HSE06 run on β-Ga2O3 in C2/m, Mg on Ga's site next to a vacancy of Ga, on the Ga site with 4 O neighbours at a mean 1.84 Å and the Ga site with 4 O neighbours at a mean 1.84 Å, net spin 2 μB at charge +2 and 1 μB at charge +1 (remark: the same atoms are lower as another defect; from an extrapolated curve; such values missed their lab check) finished: Franck–Condon energy EFC in final charge state +2, from the ground-state geometry of initial charge state +1 = 1.22 eV, S (q = +2, from the q = +1 geometry) = 30
PBEsol run on bare m-WO3(001), band of the Mo-Cl stretch of Cl bonded to Mo (mixed with the W-O stretch of O bonded to Mo and W; one mode per cell) at the reacting site after the step MoO2Cl2 → MoO2Cl* + Cl*, in-plane cell area of 1.1 nm² (remark: not checked against measurements; the product may have lower forms) finished: integrated IR absorption intensity per cell, polarised along the surface normal = 7.2 km/mol
HSE06 run on monoclinic hafnium oxide in #14, N-Sn pair (NO–SnHf), charge 0, spin 1/2, on the O site with 3 Hf at a mean 2.08 Å, about C1 symmetry, nucleus: Hf with 6 O at 2.03 to 2.23 Å and 1 N at 2.16 Å, 2.16 Å from the atom with the most spin (remark: this charge is never the stable one) finished: Voronoi spin population of the atom = -0.002 electrons, Ns↑ − Ns↓ in the atom's PAW sphere = -0.001 electrons, p-orbital spin population in the atom's PAW sphere = -0.001 electrons, integrated d spin density inside the atomic PAW sphere = -0.005 electrons
r²SCAN run on F at the symmetric [1-210] tilt grain boundary with (20-21) boundary plane in hcp Ru, solute swapped for a Ru atom 0.9 Å from the plane of the boundary, one per 0.72 nm² of boundary area (remark: this method missed its lab check) finished: segregation energy relative to a substitutional site in bulk Ru (negative = favorable segregation) = -1.66 eV
r²SCAN run on cubic silicon carbide in #216, F_i at the Si-terminated core of the Lomer dislocation, Burgers vector 1/2⟨110⟩, line along ⟨110⟩, glide plane (001), core structure: 5/7 ring, one defect per 12.3 Å of line (remark: this method missed its lab check in Si; the crystal between the cell's cores is strongly sheared) finished: binding energy to the dislocation in charge state +1 (positive = attractive) = 4.95 eV
PBEsol on r2SCAN geometries run on cubic OsAl in #221, vacancy-mediated migration of K, on the Al sublattice, in a pair with one Al vacancy (remark: not checked against measurements; in the lowest pair an atom of Os has filled the Al vacancy and left its own site empty) finished: Eb(solute–vacancy), with Eb > 0 for attraction = 1.82 eV
PBE0-D3(BJ)/SMD//B3LYP-D4 run on aqueous silicon–hydrogen bond oxidation in the Si(SiH3)3–H cluster model of Si with H2O2 as the oxidizer, +3 explicit H2O, 1 M etchant, 1-step oxidation (remark: this method missed its lab check; the change with temperature is unreliable) finished: log10(k_Eyring/s⁻¹) per bond at 80 °C with 1 mol/L etchant = -8.4
LAK on r2SCAN geometries run on amorphous indium-zinc oxide (1:1 In:Zn), Zn atom (bonded to 4 O; 3.75 Å from the defect) at interstitial H (charge -1; as H on metal; nearest metals In at 1.8 Å, In at 2.7 Å, Zn at 2.9 Å, In at 2.9 Å and Zn at 3.5 Å) (remark: such values missed their lab check; a learned potential made the glass; the structure isn't a minimum in HSE06; usually not the lowest form at this charge) finished: ⁶⁷Zn quadrupolar coupling constant C_Q = 24.3 MHz
BEEF-vdW on rev-vdW-DF2 geometries run on H-passivated Si(111) surface with one H per top-layer Si, ordered monolayer of the alkene C9H10 (Si-H* + R-CH=CH2 → Si-CH2CH2R*, R = benzyl) (remark: this kind of calculation missed its lab check) finished: coverage Γ of lowest E per molecule (tested at 3.13, 3.91 and 5.21) = 3.13 molecules/nm²
HSE06 run on Si2CN4 in Aea2, interstitial Ti (remark: a lower state may be missing; this method missed its lab check on levels) finished: PL FWHM (300 K, electron capture, initial charge +1) = 0.81 eV
r2SCAN+rVV10 run on α-cristobalite SiO2(101) surface with 4.9 single silanol groups per nm², band of the O-H stretch of weakly hydrogen-bonded OH bonded to Si (one mode per cell) at the reacting site before the step O-HfCl3* + H → O-HfCl2* + HCl (earlier: HfCl4 binds at O-H and loses Cl as HCl), in-plane cell area of 1.6 nm² (remark: not checked against measurements) finished: integrated IR absorption intensity per cell, polarised along the surface normal = 77 km/mol
binary-encounter-Bethe (BEB) theory on G0W0 levels//ωB97X-D3(BJ) run on gaseous SiEt(OMe)3, name: ethyltrimethoxysilane (remark: this method missed its lab check) finished: peak electron-impact total ionization cross section (TICS) = 23.1 Å²
HSE06 run on aluminum nitride, C-C pair (CN–CN), charge +3, spin 1/2, about Cs symmetry, nucleus: Al with 3 N at 1.85 Å and 1 C at 2.24 Å, 3.15 Å from the atom with the most spin, mean of 2 alike (remark: the isotropic part lacks core polarization) finished: smallest-magnitude principal value of the ²⁷Al hyperfine tensor = 3.96 MHz, principal ²⁷Al hyperfine coupling of second-largest magnitude = 4.25 MHz, aluminum-27 A-tensor principal value with the largest magnitude = 12.4 MHz
r2SCAN+rVV10 run on clean monoclinic ZrO2(-111) surface, O atom (in C3H7O; bonded to C, and to Zr of the surface) of reacted Ti(OiPr)4 (split into C9H21O3Ti (on O and Zr) and C3H7O (on Zr)), coverage 0.56 × 10¹⁴ cm⁻² (remark: other products may be lower) finished: bond length d(O-C) = 1.41 Å, distance from adsorbate O to the bonded surface Zr atom = 1.98 Å, height above the topmost non-hydrogen atom of the adsorbate-free surface = 1.2 Å
PBEsol ΔSCF on r2SCAN+rVV10 geometries run on bare wurtzite ZnO(10-10), surface O atom (bonded to 3 Zn, and to Al of the adsorbate; 0.8 Å below the adsorbate-free surface's top heavy atom) beside the adsorbed product of the step AlMe2* → AlMe* + Me* (earlier: AlMe3 monomer dissociates at its bond to Me), coverage 0.75 per nm² (remark: its lab check passed, but had no case like this; the product may have lower forms) finished: O 1s binding energy (referenced to the vacuum level of the adsorbate-free surface, calibrated to one measured line) = 536.20 eV, O 1s BE shift from the substrate signal = 0.58 eV
PBEsol run on wurtzite GaN with Mg on 8.33% of the cation sites and Si on 8.33% of the cation sites, (0001) film at 0% biaxial strain, one quasi-random Ga40Mg4Si4N48 cell, uniform polarization reversal through the layered hexagonal structure (remark: not checked against measurements) finished: polarisation switching barrier = 515.7 meV per formula unit, energy of the switched state referenced to the as-built state, dopants staying on the same sites = 2.1 meV per formula unit, switched charge density along c divided by two (Ps) = 134.5 μC/cm²